DFT results

Fe (Fm-3m)
functional: TM
remark: doubtful
density of states within about 0.4 eV of the Fermi energy: 1.658 states/eV per atom

trigonal Li2ZrF6
functional: DFT-HSE06
calculated band-gap energy: 9.01 eV

rhombohedral Cd4MgSTe4 (No. 160)
functional: PET-MAD-S 1.6+D3(BJ) (machine-learned potential)
bulk modulus: 42 GPa

VPdNi2Ge2 (P4mm), at 10 GPa
functional: DFT-PBEsol
remark: without LO-TO splitting
top zone-centre optical mode: 328 cm-1

rhombohedral Pb2TeBr2 (No. 166)
functional: SCAN+rVV10
formation energy: -0.81 eV per atom

tetragonal Ag4SnSb (No. 123), biaxially strained by +1.5% in the (110) plane
functional: DFT-PBEsol
average volume per atom: 19.8 Å^3/atom

orthorhombic CdMgSTe (No. 25)
functional: TM
calculated lowest direct bandgap: 1.262 eV

orthorhombic IrAl3 (No. 63)
functional: r²SCAN+SOC
calculated band-gap energy: 0.00 eV

Sr2SnO2SeS (Cm)
functional: DFT-HSE06
calculated band-gap energy: 3.07 eV

monoclinic Cd2Zn2STe2Se (No. 6)
functional: DFT-PBEsol
remark: without LO-TO splitting
top zone-centre optical mode: 272 cm-1

rhombohedral CsErS2 (No. 166)
functional: WC
calculated band-gap energy: 0.00 eV

orthorhombic perovskite BiInO3 (No. 33), biaxially strained by +1% in the (010) plane
functional: DFT-HSE06
remark: without LO-TO splitting
top zone-centre optical mode: 601 cm-1

rhombohedral Cd3SnS3Te (No. 160)
functional: r²SCAN+rVV10
formation energy: -0.60 eV per atom

YPdP (F-43m)
functional: DFT-r2SCAN
hole conductivity effective mass (directional harmonic mean): 0.153 m_0

tetragonal LuRuSn (No. 129)
functional: PBEsol+DMFT
largest screened d-shell local moment in the paramagnetic phase: 0.037 μ_B
maximum short-time (τ = 0) d-shell moment: 1.450 μ_B
quasiparticle mass enhancement factor m*/m_b: 1.063

Cd4SSe2Te (R3m)
functional: rev-vdW-DF2
softest optical mode frequency at q = 0 (negative if unstable): 13.16 cm-1